First-principles data

Q: What does harmonic transition-state theory on rev-vdW-DF2 give for the reaction cyclo[CH2CH2CH2CH2CH2CH2CH2CH2]* → cyclo[CH2CH2CH2CH2CH2CH2CH2CH]* + H* on Cu(111) (remark: this method missed its lab check on barriers)?
A: The log10 kf(200 °C) in s⁻¹ is -1.6, the log10 kf(300 °C) in s⁻¹ is 0.9, the log10 kf(400 °C) in s⁻¹ is 2.7, the log10 of the reverse rate constant in s⁻¹ at 300 °C, per site at unit coverages is 9.6 and the common logarithm of the reaction probability per molecule striking the surface from the gas at 300 °C is -10.2.

Q: What does HSE06 ΔSCF on r²SCAN geometries give for F on O's site next to a vacancy of O in MgO (Fm-3m) (charge +1, atom: Mg with 4 O at 2.02 to 2.09 Å and 1 F at 2.25 Å, 2.1 Å from the defect) (remark: such values missed their lab check, which had only other elements; the frozen core may make Mg's shifts 10 to 20% too large)?
A: The Mg 2p core-level shift (CLS) referenced to the ideal bulk crystal is 0.30 eV.

Task: estimate the scalar-relativistic r²SCAN result for a single gas-phase pair of neutral S and In atoms (energetically lowest electronic state obtained) (remark: the basis may hold a barely bound electron too tightly).
Answer: E_HOMO at R = 0.45 Å -0.45 eV

Q: What does HSE06 give for an Ir_i center in alpha-GaN (most favourable atomic arrangement for each defect charge) (remark: not checked against measurements)?
A: The transition level ε(3+/1+) measured from the VBM is 1.18 eV, the pressure coefficient of the (+3/+1) transition level relative to the valence band maximum is 18 meV/GPa and the shift per unit pressure of the (+3/+1) trap depth measured from the conduction band edge, EC − ET is 20 meV/GPa.

Task: estimate the r²SCAN+rVV10 result for the reaction O-H* + MoO2Cl2 → O-MoO2Cl* + HCl at a full inhibitor layer of methanethiol (bound by MeSH + OH* → CH3S* + H2O; 4.5 per nm²), less one molecule per cell, on a-Al2O3 (7.2 OH/nm²) (simulation cell cross-section 1.11 nm²) (remark: not checked against measurements; one patch of a glass that a learned potential made; the separated products may be too high; the slab has a lower form).
Answer: reaction energy to the fully separated products, referenced to the separated reactants -0.36 eV

Task: estimate the r²SCAN+rVV10 result for O-deficient, Sc-doped monoclinic ZrO2 (P21/c), 6.25% of cation sites holding Sc and 1.56% of O sites empty for charge neutrality (on a (001) polar-phase template at 0% epitaxial strain, in its own energetically favored orientation, one Zr30Sc2O63 quasirandom configuration).
Answer: density 5.722 g/cm^3 and effective polar phonon frequency 351 cm-1

Q: What does r²SCAN + T-matrix and Boltzmann transport give for a Ti_Ga center in β-Ga2O3 (Ga_oct site, charge state +1, n_def = 1 × 10²⁰ cm⁻³, scattering by free carriers not included) (remark: this method missed its lab check on dopants that give free carriers; the defect's scattering is probably a little low; the change in the bonds probably reaches beyond the atoms calculated)?
A: The mean phonon-defect scattering rate τ⁻¹ at a frequency of 1.5 THz is 0.32 ns⁻¹, the mean phonon-defect scattering rate τ⁻¹ at a frequency of 2 THz is 1.3 ns⁻¹, the mean phonon-defect scattering rate τ⁻¹ at a frequency of 3 THz is 6.5 ns⁻¹, the mean phonon-defect scattering rate τ⁻¹ at a frequency of 4 THz is 28 ns⁻¹ and the mean phonon-defect scattering rate τ⁻¹ at a frequency of 6 THz is 28 ns⁻¹.

Q: What does r²SCAN+rVV10 give for a free-standing (100) slab of monoclinic (P21/c) HfO2 with 6 cation layers (p(2×1) cell, clean slab) (remark: this method missed its lab check)?
A: The Δd_1,2/d_bulk (cation layers counted from the surface, average of both surfaces) is -2.2 %, the Δd_2,3/d_bulk (cation layers counted from the surface, average of both surfaces) is 0.2 % and the Δd_3,4/d_bulk (cation layers counted from the surface, average of both surfaces) is -0.3 %.

Q: What does r2SCAN give for an H atom (of a hydroxyl; nearest O at 0.981 and 2.04 Å; its O has In at 2.15 Å (which has 5 O), In at 2.25 Å (5 O), In at 2.35 Å (4 O)) at interstitial H (charge -1; as a hydroxyl; nearest metals In at 2.5 Å, In at 2.7 Å, Zn at 2.7 Å, In at 2.8 Å and Ga at 3.0 Å) in amorphous In-Ga-Zn-O (In:Ga:Zn = 2:1:1) (remark: such values missed their lab check, which had only other elements; a learned potential made the glass; metals trap two of the electrons, and in HSE06 such forms are almost never as stable as charge +1; includes a lasting rearrangement of the glass)?
A: The nuclear quadrupole coupling constant C_Q of ²H is 0.249 MHz and the η (EFG) is 0.05.

Task: estimate the rev-vdW-DF2 result for boron adatom on the (10-11) surface of ruthenium.
Answer: minimum adsorbate–surface B–Ru distance 2.08 Å

Q: What does rev-vdW-DF2 on r²SCAN+rVV10 geometries give for one N2 molecule in amorphous sp²-bonded BN (at one cell's bottleneck, in a ring of 5 B and 5 N atoms, centred 1.93 Å from the nearest atom of the undisturbed glass, closest contact N to B 1.95 Å) (remark: not checked against measurements; the glass is a bond-switching model; for the intact gas, which may also react with the glass)?
A: The permeation barrier (highest point on the lowest-barrier path through the glass, relative to the free gas) is 5.30 eV and the overall diffusion barrier along the optimal minimum-energy path (MEP) through the glass, referenced to the lowest-energy site is 5.68 eV.

Q: What does r2SCAN give for the asymmetric 61.9° grain boundary (1 -5 5)/(-7 -1 1) (Σ17) in fcc Au?
A: The largest interstitial site radius, center to nearest nucleus is 2.37 Å.

Task: estimate the HSE06 result for a Zn_C center in zinc-blende SiC (charge state +1, 3 unpaired electrons) (remark: its small supercell probably lowers the symmetry; from a small supercell, whose images affect the defect strongly).
Answer: on-site IFC of Zn (isotropic) 15.5 eV/Å²

Q: What does r²SCAN+rVV10 give for one Zn atom on free-standing graphene with a Stone-Wales defect (at the transition state for passing through)?
A: The absolute out-of-plane displacement from the sheet mid-plane is 1.27 Å, the Bader charge of Zn is 0.85 e, the m_Hirshfeld(Zn) is 0.00 Bohr magnetons, the net spin moment is 0 Bohr magnetons, the closest Zn–C distance is 1.90 Å and the deformation energy, E_def, of the 2D sheet is 7.13 eV.

Task: estimate the r²SCAN+rVV10 result for a surface Si atom (bonded to 4 Ni and Si, and to Cl of the adsorbate; 0.1 Å above the adsorbate-free surface's top heavy atom) beside reacted HCl (split into Cl (on Si) and H (on Si)) on clean (010)-oriented NiSi surface (Pnma convention, b shorter than a and c) (at a coverage of 0.89/nm²) (remark: the thin slab distorts; the surface is metastable, as it has a lower form; other products may be lower).
Answer: smallest bond length d(Si–Ni) 2.26 Å, maximum Si–Ni bond length 2.43 Å, Si-Si bond distance 2.49 Å and d(Si–Cl_ads) 2.09 Å

Task: estimate the r²SCAN+rVV10 on r²SCAN geometries result for a single interstitial Co atom in a-CaMgSi2O6 (charge state +3, EF at midgap, averaged over the lowest-energy site of each cell) (remark: not checked against measurements; a learned potential made the glass).
Answer: E_sol (ref. bulk Co) 2.82 eV and insertion energy relative to an isolated Co atom -2.07 eV

Task: estimate the HSE06 on r²SCAN+rVV10 geometries result for tetragonal (P42/nmc) HfO2 with Zr on 50% of the cation sites, the dopants occupying adjacent cation planes in turn, normal to the c axis of the polar phase (Hf16Zr16O64 cell at its equilibrium lattice parameters).
Answer: theoretical band gap (counting any defect levels) 5.9 eV

Task: estimate the HSE06-D3(BJ)//r²SCAN+rVV10 with a ωB97M-V cluster correction result for the reaction AsH3(g) + Cl* → AsH2* + HCl(g) (exchange with a surface group; the two bonds swap partners) at a surface Si atom on Cl-passivated Si(110) (slab area 1.25 nm² per cell) (remark: not checked against measurements; includes the strain of a crowded layer).
Answer: binding energy of the reactant to the surface (negative if bound) -0.18 eV and E_rxn (non-interacting reactants to non-interacting products) 0.40 eV

Task: estimate the r²SCAN on r²SCAN+rVV10 geometries result for a Si atom (in SiH; bonded to H, and to 3 Mo of the surface) of reacted SiH2Cl2 (split into SiH2 (on Mo) and 2 × Cl (on Mo)) on bare Mo(110) (coverage 0.89 per nm²) (remark: other products may be lower).
Answer: ground-state Bader charge of Si 0.75 e, Bader charge on core-ionised Si, counting the hole's positive charge -0.09 e and gain in QTAIM electron population of the adsorbate due to the core hole (exaggerates the charge transfer) 1.51

Q: What does a collision-limit estimate on r²SCAN-D4//PBE0-D3(BJ) give for the gas-phase reaction Ir(allyl)(chd) → Ir(chd) + allyl (chd: 1,3-cyclohexadiene) (remark: not checked against measurements)?
A: The log₁₀ of the upper-bound high-pressure-limit rate coefficient in s⁻¹ at 200 °C is -21.7, the log₁₀ of the upper-bound high-pressure-limit rate coefficient in s⁻¹ at 300 °C is -14.4 and the log₁₀ of the upper-bound high-pressure-limit rate coefficient in s⁻¹ at 400 °C is -9.3.

Q: What does r²SCAN+rVV10 give for antipolar orthorhombic (Pbca) Hf0.5Zr0.5O2 doped with 3.12 cat.% Mg, charge-compensated by oxygen vacancies on 1.56% of the O sites (on a (111) polar-phase template at 0% epitaxial strain, in its own energetically favored orientation, one Zr16Hf15MgO63 quasirandom configuration) (remark: not checked against measurements)?
A: The total energy relative to the ferroelectric orthorhombic (Pca2_1) film is -12.2 meV per formula unit.

Task: estimate the r²SCAN ΔSCF on r²SCAN+rVV10 geometries result for an O atom (bonded to O and Si of the surface) of adsorbed atomic O on dried amorphous SiO2, with strained, exposed Si and 1.4 free OH per nm² (coverage 0.69 per nm²) (remark: not checked against measurements; one small patch, and a learned potential made the glass; the surface is metastable, as it has a lower form; a bond of the surface opens).
Answer: initial-state term of ΔEB(O 1s) relative to O attached to 2 H in H2O gas 2.33 eV

Task: estimate the LAK with a full core hole on r²SCAN geometries result for an O atom (neighbours Ga at 1.83 Å (which has 4 O), In at 2.11 Å (6 O), In at 2.18 Å (6 O), In at 2.27 Å (6 O)) in am-InGaZnO4 (pristine, quenched model 5, 1 eV broadening, energies calibrated against the measured ZnO peak) (remark: not checked against measurements; a learned potential made the glass).
Answer: oxygen K-edge photoabsorption cross section at peak 1 of 2 0.93 Mb and oxygen K-edge photoabsorption cross section at peak 2 of 2 0.95 Mb

Task: estimate the PBEsol ΔSCF on r²SCAN+rVV10 geometries result for a Cl atom (bonded to Mo, and to Ti of the surface; one of 2 alike) of intact adsorbed MoO2Cl2 on bare TiN (100) substrate (at a coverage of 0.86/nm²) (remark: its lab check passed, but had no case like this).
Answer: Cl 2p3/2 core-level binding energy relative to EF (calibrated against one experimental peak) 198.95 eV